Calculated properties

1. SrMg9Ag3 (C2/m), (111) slab: r2SCAN meta-GGA surface energy 0.84 J/m2
2. Y6C2N (C2/m), (100) surface: r2SCAN meta-GGA surface energy 1.00 J/m2
3. CdAs2 (I4122), (110) surface: HSE06, as a correction to r2SCAN+rVV10 (remark: about 0.7 eV more on a face of like energy) ionisation energy by HSE06 4.51 eV, electron affinity by HSE06 at the most stable face 3.58 eV
4. Cu8Mg4Ge4Te15Cl (Cm), (101) slab: r2SCAN meta-GGA surface energy 0.33 J/m2
5. Zn4O3S (I-42m): r2SCAN+rVV10 formation energy -1.43 eV/atom
6. MgZn2S3 (Cc): r2SCAN+rVV10 shear modulus 29 GPa, Young's modulus 76 GPa
7. YMoO3 (Pnma), (010) slab, on: anion: r2SCAN+U adsorption energy of H on an anion -0.10 eV
8. NaInSn2 (P212121): r2SCAN+rVV10 density 5.28 g/cm³, energy above competing phases 5 meV/atom, cohesive energy 2.89 eV/atom
9. Sb2TeSe2 (R-3m): optB86b-vdW density 6.09 g/cm³, energy above competing phases 36 meV/atom
10. Cd2SnGeN4 (Pmn21): HSE06 hybrid DFT bulk modulus in HSE06 148 GPa, shear modulus in HSE06 64 GPa, Young's modulus in HSE06 168 GPa
11. Co4Ni3 (I4/mmm): r2SCAN meta-GGA volume 10.7 Å³/atom
12. Nb4MoSe10 (R3m): r2SCAN meta-GGA bulk modulus 34 GPa
13. LiNbN2 (R-3m): r2SCAN meta-GGA shear modulus 101 GPa, Young's modulus 246 GPa
14. rhombohedral double perovskite Ba2BiSbO6: r2SCAN meta-GGA static dielectric constant 30.7
15. ScTi2N3 (Immm): r2SCAN meta-GGA (remark: 100% if the elements aren't told apart) share of the equilibrium shape on its main form of face 67 %
16. skutterudite rhodium triarsenide: r2SCAN meta-GGA bulk modulus 128 GPa; vs observed: bulk modulus = 130 GPa (skutterudite)